Simulation summary

An O atom (bonded to 1 In, 1 Ga and 1 Zn; to 2 In, 1 Ga and 1 Zn without the defect; 2.83 Å from the defect) at an O vacancy (charge +2; the missing O was bonded to 1 Ga and 3 Zn; nearest metals Zn at 2.3 Å, Zn at 2.4 Å, Zn at 2.6 Å, Ga at 3.0 Å and Zn at 3.4 Å) in a-In–Ga–Zn–O with cation ratio In:Ga:Zn = 2:1:3 was studied in r2SCAN meta-GGA (remark: not checked against measurements; a learned potential made the glass; without the cell's charged background, about 0.2 eV higher per unit of positive charge; with the core hole its sign may differ), where its initial-state O 1s core-level binding energy shift relative to the O average in the defect-free film equals 0.08 eV and its initial-state ΔBE(O 1s) vs. the same atom without the defect equals 0.12 eV.

A Sr atom occupying an Al lattice site in tetragonal ordered Ga0.5Al0.5Sb in P-4m2, No. 115 (atomically ordered alloy) was studied in HSE06 hybrid DFT, where its nearest-neighbour distance d_NN of Sr (neighbour: Sb), charge 0 equals 3.04 Å, its distance of the Sr atom from the lattice site, charge 0 equals 0.93 Å, its nearest-neighbour distance d_NN of Sr (neighbour: Sb), charge -1 equals 3.10 Å and its distance of the Sr atom from the lattice site, charge -1 equals 0.98 Å.

Within r2SCAN+rVV10, fluorinated monoclinic ZrO2(001), with 7.5 bridging F per nm², after replacing 2.8 O per nm² by 2 F each (1.07 nm² slab cell) (remark: a rebuilt layer, which a real surface needn't reach) is found to have a change in vacuum level on surface modification, aligned to the potential in the slab interior of 0.95 eV.

Within r2SCAN on HSE06 geometries, Mg on Hf's site next to N on O's site in HfZrO4 in Pc (polar orthorhombic phase, Hf and Zr in alternate (001) planes, charge +2, spin 1/2, on the O site with 2 Hf and 1 Zr at a mean 2.11 Å, about C1 symmetry, nucleus: Mg with 6 O at 1.93 to 2.33 Å and 1 N at 2.30 Å, part of the defect, 2.3 Å from the atom with the most spin) (remark: the isotropic part lacks core polarization) is found to have a ²⁵Mg isotropic hyperfine coupling constant of 1.24 MHz and an anisotropic ²⁵Mg hyperfine coupling constant b (A∥ = a + 2b) of 0.17 MHz.

Within r2SCAN ΔSCF on r2SCAN+rVV10 geometries, a surface Ru atom (bonded to 6 Al and 4 Ru, and to Ru of the adsorbate; 0.1 Å above the adsorbate-free surface's top heavy atom; Ru-Al 2.53 to 2.63 Å, Ru-Ru 2.98 to 3.10 Å, Ru-adsorbate Ru 3.02 Å) beside intact adsorbed (benzene)(1,3-cyclohexadiene)ruthenium on clean RuAl(110) (surface concentration Γ = 1.00 nm⁻²) (remark: its lab check passed, but had no case like this; partly dissociated, with a bond stretched by over 18%; its calibration, in a metal, may not carry over; at best metastable, as a reacted form is lower) is found to have an E_B(Ru 3d5/2) (E_F = 0, calibrated to one experimental line) of 278.66 eV.

a single Al adatom on Ni(111) under 1.5% of biaxial tension was studied in transition-state theory on RPBE (remark: not checked against measurements), where its hop frequency per pathway in the easiest direction at 25 °C equals 1.4e+11 s⁻¹.

A vacancy of O next to interstitial H in hexagonal La2O3 in P-3m1 (charge -3, spin 1, on the O site with 4 La at a mean 2.39 Å, about C3v symmetry, nucleus: O with 4 La at 2.34 to 2.43 Å, 2.39 Å from the atom with the most spin, mean of 6 alike) was studied in PBEsol on HSE06 geometries (remark: not fully relaxed), where its isotropic hyperfine parameter a for ¹⁷O equals -0.66 MHz, its anisotropic part b of the ¹⁷O hyperfine interaction (A∥ = a_iso + 2b) equals -0.70 MHz, its C_Q(¹⁷O) equals 0.60 MHz and its N↑ − N↓ in the atom's Voronoi cell equals 0.040 electrons.

An ordered monolayer of the carboxylic acid C3H6O2 (R-COOH → RCOO* + ½ H2, R = ethyl) on Ta(110) (clean surface) was studied in r2SCAN+rVV10 on rev-vdW-DF2 geometries (remark: not checked against measurements; a small difference, which magnifies errors; at one density or more, a carboxylate has bent over, and binds through its carbon too), where its differential reaction energy per molecule from 3.72 to 4.35 molecules/nm² (negative = favorable) equals -2.9 eV and its differential reaction energy per molecule from 4.35 to 5.21 molecules/nm² (negative = favorable) equals -2.8 eV.

The band of the C-O stretch of O bonded to C and Hf (mixed with the Hf-O stretch of O bonded to C and Hf; one mode per cell) at the reacting site after the step O-HfCl3* + tBuOH → O-HfCl2(OtBu)* + HCl (earlier: HfCl4 binds at O-H and loses Cl as HCl) on hydroxylated α-cristobalite SiO2(101) (single silanols, 4.9 OH/nm²) (1.6 nm² per periodic cell) was studied in rev-vdW-DF2 (remark: the product may have lower forms), where its average length of the stretching bonds equals 1.463 Å.

A pair made of a Ge atom occupying an Y lattice site and a Si atom occupying an Y lattice site in C-type yttrium oxide (charge +2, C1 symmetry, local vibrational mode: the 4th highest of 4 found about its light atoms) was studied in r2SCAN meta-GGA (remark: its lab check passed, but had no case like this), where its ²⁸Si→³⁰Si isotope shift of the harmonic frequency for the defect's Si atom equals -3.5 cm⁻¹.

A Ga atom (with a share of the trapped electrons; neighbours O at 1.97, 2.01 and 2.04 Å; nearest metal Zn at 2.90 Å; 1.65 Å from the defect) at an O vacancy with one H 3.1 Å away (charge -1; as H on metal; the missing O was bonded to 3 Ga; the metals nearest to the vacant site are Ga at 1.6 Å, Ga at 2.3 Å, Ga at 2.6 Å, Ga at 3.0 Å and Zn at 3.2 Å) in a-In–Ga–Zn–O with cation ratio In:Ga:Zn = 1:4:1 was studied in r2SCAN meta-GGA (remark: not checked against measurements; a learned potential made the glass; it may ionize in a larger cell; metals trap two of the electrons, and in HSE06 such forms are almost never as stable as charge +1; includes a lasting rearrangement of the glass; without the cell's charged background, about 0.2 eV higher per unit of positive charge; with the core hole its sign may differ), where its initial-state Ga 1s core-level binding energy shift relative to the Ga average in the defect-free film equals -0.57 eV and its initial-state ΔBE(Ga 1s) vs. the same atom without the defect equals -0.89 eV.

Within r2SCAN meta-GGA, a pair made of the Mo vacancy and H in an interstitial position in molybdenite (molybdenum disulfide) in P63/mmc, No. 194 (2H polytype, at the measured lattice, charge -3, atom: S with 2 Mo at 2.35 to 2.36 Å, 2.5 Å from the defect) is found to have a S Bader charge q (ground state) of -0.61 e and a Bader charge difference Δq of S (defective minus pristine crystal) of 0.01 e.

Within r2SCAN ΔSCF on HSE06 geometries, a C atom (bonded to 4 Si at 1.88 to 1.92 Å; 4.8 Å from the defect's centre; 1.0 Å into the 4H-SiC from the interface) at interstitial H (charge +1; 1.3 Å into the amorphous SiO2 from the interface) in a stack of SiO2/4H-SiC(1-100) (remark: atoms' shifts narrowly missed their lab check; one small model of the interface) is found to have a C 1s chemical shift relative to the same atom in the absence of the defect of 0.39 eV.

the gas-phase dissociation SbMe2(NHtBu) → SbMe2 + NHtBu was studied in ωB97M-V//ωB97X-D3(BJ) (remark: not checked against measurements), where its bond dissociation energy D_0 equals 2.54 eV.

Within r2SCAN with a full core hole, an O atom (neighbours Ga at 1.84 Å (which has 4 O), In at 2.10 Å (6 O), In at 2.17 Å (5 O)) in amorphous In-Ga oxide (In:Ga = 1:5) (defect-free, quenched sample 5, 1 eV broadening, energy scale calibrated to ZnO's measured peak) (remark: not checked against measurements; a learned potential made the glass) is found to have an O K-edge σ_abs at peak 1 of 4 of 0.89 Mb, an O K-edge XANES peak height (absolute cross section, 2nd of 4 peaks) of 0.87 Mb, a maximum cross-section of the 3rd of 4 peaks in the O K-edge absorption spectrum of 0.94 Mb and an O K-edge absorption cross section at the 4th of 4 peaks of 0.41 Mb.

Within HSE06 on r2SCAN geometries, ZnTe (space group F-43m) doped with Br to 1.1×10²¹ cm⁻³ (6.25% substitution of Te) (neutral dopant repeated periodically, cell clamped at the dopant-free r2SCAN+rVV10 lattice, SO coupling ignored) (remark: this method missed its lab check; the band is ill-defined at some k-points; the Fermi level is uncertain; the sampled k-points may miss some valleys) is found to have an E_F relative to the VB edge of 2.847 eV and a shift of the absorption edge to higher energy of 0.648 eV.

An O atom (bonded to 2 Ga and 1 Zn; 3.43 Å from the defect) at an O vacancy with one H 2.7 Å away (charge -1; as H on metal; the missing O was bonded to 1 In and 2 Zn; the metals nearest to the vacant site are Zn at 1.2 Å, Zn at 1.8 Å, In at 2.3 Å, Ga at 2.9 Å and Ga at 2.9 Å) in amorphous InGaZnO4 was studied in r2SCAN meta-GGA (remark: not checked against measurements; a learned potential made the glass; metals trap two of the electrons, and in HSE06 such forms are almost never as stable as charge +1; without the cell's charged background, about 0.2 eV higher per unit of positive charge; with the core hole its sign may differ), where its initial-state O 1s core-level binding energy shift relative to the O average in the defect-free film equals -0.20 eV and its initial-state ΔBE(O 1s) vs. the same atom without the defect equals -0.16 eV.

Within r2SCAN+rVV10 on rescaled PBEsol geometries, the non-close-packed step running along [1-100] on the (0001) surface of hexagonal titanium in P63/mmc, No. 194 (vicinal (11-27), 5.1 Å terraces, step height 1 ML, no reconstruction, avg. of 2 alternating steps) (remark: such dipoles came out smaller than the few measured ones) is found to have a dipole moment per step-edge period μ_step (positive for a work function decrease) of 0.747 D.

Within RPBE//rev-vdW-DF2, the reaction Ru(C6H6)(tmm)* → Ru(tmm)* + C6H6* on Ru(0001) precovered with 7.5 CO per nm² (1.59 nm² cell, tmm: trimethylenemethane) (remark: any barrier to entering the layer is left out; DFT didn't follow the whole path) is found to have an apparent activation energy relative to the gas-phase reactant of 2.23 eV.

Within LAK on r2SCAN geometries, an In atom (neighbours O at 2.12, 2.12, 2.21, 2.22, 2.30 and 2.33 Å; nearest metal Zn at 2.97 Å; 4.78 Å from the defect) at an O vacancy with one H 2.1 Å away (charge 0; as H on metal; the missing O was bonded to 4 Zn; the metals nearest to the vacant site are Zn at 1.9 Å, Zn at 2.0 Å, Zn at 2.1 Å, Zn at 2.4 Å and Zn at 2.7 Å) in amorphous In-Zn oxide (In:Zn = 1:5) (remark: a learned potential made the glass; it may ionize in a larger cell; this form is never the stable one in HSE06) is found to have a N_s↑ − N_s↓ in the atom's PAW sphere of 0.004 electrons, an atomic p spin population (PAW sphere) of 0.000 electrons and a n_d↑ − n_d↓ in the atom's PAW sphere of 0.000 electrons.

Within HSE06 on r2SCAN+rVV10 geometries, polar orthorhombic (Pca21) ZrO2 with La on 6.25% of the cation sites and compensating vacancies on 1.56% of the O sites (ε = +1% (biaxial), (001) film, Zr30La2O63 SQS supercell, uniform P reversal, spacer and polar layers trading places) is found to have a calculated VBM–CBM gap (at the transition state) of 5.05 eV.

Within HSE06 hybrid DFT, a pair made of a Mg atom occupying a Hf lattice site and a Ti atom occupying a Hf lattice site in m-hafnium oxide (spin-polarized, total moment 0 μB at charge state 0 and 1 μB at charge state -1, not the lowest-energy structure but a metastable one at charge state -1) (remark: one charge is never the lowest (negative U)) is found to have a trap level E_t − E_v (0/-1) of 3.71 eV and a trap depth E_c − E_t (0/-1) of 2.01 eV.

the N2 interstitial in amorphous In-Ga oxide with a cation ratio of In:Ga = 2:1 was studied in HSE06 (relaxed in HSE06) (remark: a learned potential made the glass; not checked against measurements; a lower hop is often missed; one hop doesn't show how mobile it is), where its standard deviation σ over sites neighbouring voids of the smallest energy barrier for N2 to reach another site in one jump in the 0 charge state equals 0.62 eV.

Within HSE06 ΔSCF on r2SCAN geometries, a pair made of a B atom occupying a C lattice site and a Mg atom occupying a Si lattice site in 4H-silicon carbide (4H polytype, charge -1, on the C site with 4 Si at 1.89 Å and the Si site with 4 C at 1.89 to 1.90 Å, atom: Si with 3 C at 1.87 to 1.91 Å and 1 B at 1.92 Å, 1.9 Å from the defect) (remark: such values missed their lab check; the frozen core may make Si's shifts 10 to 20% too large) is found to have a Si 2p core-level shift relative to the same site in the perfect crystal of -0.77 eV and a ΔE_B(Si 2p) relative to the perfect-crystal Si site average of -0.79 eV.

Within HSE06 hybrid DFT, a Mg atom occupying a Ge lattice site in α-quartz germanium dioxide (spin-polarized, total moment 0 μB at charge state 0 and 1 μB at charge state -1, not the lowest-energy structure but a metastable one at charge state -1) (remark: it has rearranged away from the named sites; one vibration describes it poorly; such barriers missed their lab check, and real ones can be far lower) is found to have a classical e⁻ capture barrier (CCD curve crossing, q_initial = 0) of 0.53 eV and a classical hole-capture energy barrier from the crossing of the configuration-coordinate curves, initial charge -1 of 2.42 eV.

Within LAK on r2SCAN geometries, an O atom (bonded to 3 Ga; 3.73 Å from the defect) at an O vacancy holding one H (charge -1; as H on metal; the missing O was bonded to 3 Ga; nearest metals Ga at 1.7 Å, Ga at 1.9 Å, Ga at 2.1 Å, Ga at 3.1 Å and Ga at 3.3 Å) in am-Ga2O3 (remark: such values missed their lab check; a learned potential made the glass; metals trap two of the electrons; includes a lasting rearrangement of the glass) is found to have an oxygen-17 quadrupolar coupling C_Q of 4.52 MHz.

interstitial H near the interface of amorphous Al2O3 on SnO(001) (0.2 Å into SnO from interface 1, charge +1 configuration bonded to 1 O, charge -1 configuration bonded to 1 Sn) was studied in HSE06+D3(BJ) (remark: one site in one model; one charge is only metastable; this method missed its lab check), where its (+1/0) charge transition level above the VBM of SnO equals 1.75 eV, its CTL (+1/0) depth below the SnO CBM equals -1.50 eV, its +1/0 CTL referenced to the VBM of amorphous Al2O3 equals 4.74 eV, its (+1/0) charge transition level below the CBM of amorphous Al2O3 equals 0.70 eV, its (+1/-1) charge transition level above the VBM of SnO equals 0.66 eV and its CTL (+1/-1) depth below the SnO CBM equals -0.41 eV.

an O vacancy near the interface of Al2O3 on Si(001) (2.3 Å into the amorphous Al2O3 from interface 2, the lower (001) face of Si against Al2O3, at a site bonded to 3 Al, Fermi level at the VBM of Si, against O2 molecules) was studied in HSE06 hybrid DFT (remark: one site in one model; includes a wider rearrangement of the stack; not checked against measurements), where its formation energy of the +1 charge state equals 5.03 eV.

Within transition-state theory on r2SCAN+rVV10, the reaction Si-H + HBr → Si-Br + H2 of one molecule with one Si-H bond in amorphous SiCN:H with a hydrogen content of 21 at.% (simulation cell Si46N32C26H28) (one 1.5 Å bond taken as typical, bond lengths at the attacked Si: 1.50 Å to H and 1.78, 1.82, 1.97 Å to C, outgoing H attached to 1 Si) (remark: not checked against measurements; the glass is a bond-switching model; other bonds change too; this glass's gap and easiest reactions may be those of defects; may be several orders of magnitude too high; no tunnelling or back reaction) is found to have a log10(k/s⁻¹) at 25 °C, with the molecule already next to the bond of -7.9 and a log10 of the rate in s⁻¹, normalized per bond, at the equilibrium gas loading for 1 bar and 25 °C of -7.9.

Within HISS, missing O atom near the interface of a Si2N2O film on Si(001) (0.3 Å into the a-Si2N2O layer from interface 1, bonded to 2 Si, E_F at E_V(Si), reference: O2 molecules) (remark: one site in one model; not converged with the cell's size; not checked against measurements) is found to have a formation energy of the +2 charge state of 4.87 eV.

Within optB88-vdW//rev-vdW-DF2, the reaction Hf(N(CH3)2)3* → Hf(N(CH3)2)2* + N(CH3)2* on Si-terminated HfSi(210) (axes b < c < a) (remark: this method puts whole depositions too far uphill) is found to have a reaction energy E_rxn, non-interacting separate adsorbates of 0.89 eV.

The band of the skeletal bend at N bonded to two C and two Ir (mixed with the skeletal bend at Ir bonded to 9 Ir and N; the 3rd highest in wavenumber of 3 such; one mode per cell) at the reacting site after the step Hf(NMe2)4 → Hf(NMe2)3* + NMe2* on bare (111)-oriented Ir (1.0 nm² per periodic cell) was studied in DFT (PBEsol) (remark: not checked against measurements; the product may have lower forms), where its infrared intensity I_⊥ (per cell, field perpendicular to the surface plane) equals 0.0 km/mol.